First-principles data

formula, space group, case, method, result
Ti3Pd4Zn4, Immm, -, r2SCAN meta-GGA, formation energy per atom -0.50 eV per atom
Y4Pd2InGe4, C2/m, -, "r2SCAN, with independent particles", 365 nm k value of the film 2.62; film n at 365 nm 2.62
LaRhAl6, P4/mmm, -, r2SCAN+rVV10, K_0 95 GPa
Cu3Sc3Te8, R-3m, -, "r2SCAN, with independent particles", 365 nm k value of the film 1.25; film n at 365 nm 2.43
ordered In0.75Al0.25Bi, P-43m, -, r2SCAN+rVV10, K_0 40 GPa
1T-TiSe2, -, -, optB86b-vdW, formation energy per atom -1.15 eV per atom
CuMn2O6, P-31m, -, r2SCAN+U, shear modulus 76 GPa; elastic modulus 199 GPa
L11 NiCu, -, -, r2SCAN meta-GGA, "width of the photon-energy interval showing hyperbolic behaviour 0.00 eV; CIE 1976 a,b chroma 4; CIELAB lightness 83.8; a* 0.00; b* 4; smallest principal plasma frequency ħω_p 5.39 eV"
Cu2CoSiO5, C2/c, -, r2SCAN+U, maximum local magnetic moment 2.59 Bohr magnetons; magnetisation μ_0M 0.00 T; energy advantage of parallel spin alignment over the best alternative arrangement -22 meV per magnetic atom
LaFeSi, P4/nmm, -, "r2SCAN, from the optical spectrum", intraband plasma energy ħω_p 2.17 eV
Y2Hf2O5S2, I4/mmm, (001) face, r2SCAN meta-GGA, surface energy σ 0.51 J/m2
beta-Al2TiO5, -, -, G0W0@r2SCAN, theoretical minimum direct band gap (G0W0+SOC) 5.96 eV; lowest direct bandgap relative to the fundamental bandgap (one-shot GW with spin-orbit interaction) 0.23 eV
Ta5W11, Pm, -, r2SCAN meta-GGA, middle principal plasma frequency normalised by the highest 0.99; solar absorptance of a flat surface 37 %; luminous transmittance in daylight (10 nm film) 20 %; −Re(ε)/Im(ε) at a wavelength of 633 nm 0.11; R at 633 nm 59 %; difference in %R between polarizations (λ = 633 nm) 1 points
RaAg2GeS4, I-42m, (101) face, r2SCAN+rVV10, surface energy σ 0.61 J/m2
Sr4Zr3O10, Pbca, -, Boltzmann equation in r2SCAN, "wave-like tunneling fraction of the lattice thermal conductivity at 300 K from the Boltzmann transport equation with r2SCAN 35.33 %; mean phonon Γ/ω (r2SCAN, 300 K) 3.8 %"
Gd2SnI2, P-3m1, -, Boltzmann equation in r2SCAN+rVV10, wave-like tunneling fraction of the lattice thermal conductivity at 300 K from the Boltzmann transport equation with r2SCAN 1.26 %; average frequency-normalised phonon broadening at 300 K from r2SCAN including dispersion interactions 0.8 %